Calculated properties

Calculations on Y6GeC2S3 (space group C2/m) with r2SCAN yield a mean interband ε2 from 800 to 2500 nm of 8.9.
With r2SCAN, we obtain for NiRhAs4 (space group P21/c) a mean interband ε2 from 800 to 2500 nm of 27.
With r2SCAN, we obtain for Ti2ReZn (space group P4/mmm) a mean interband ε2 from 800 to 2500 nm of 23.
Calculations on CsTlPb (space group Cm) with r2SCAN yield a mean interband ε2 from 800 to 2500 nm of 5.2.
With r2SCAN, we obtain for Y3Au4Si4 (space group Immm) a mean interband ε2 from 800 to 2500 nm of 22.
With r2SCAN, we obtain for MgPd5Ga2 (space group I4/mmm) a mean interband ε2 from 800 to 2500 nm of 57.
With r2SCAN, we obtain for Ca2Ru2GeSi (space group P4mm) a mean interband ε2 from 800 to 2500 nm of 21.
Calculations on LaCoCuGe2 (space group I-4m2) with r2SCAN yield a mean interband ε2 from 800 to 2500 nm of 23.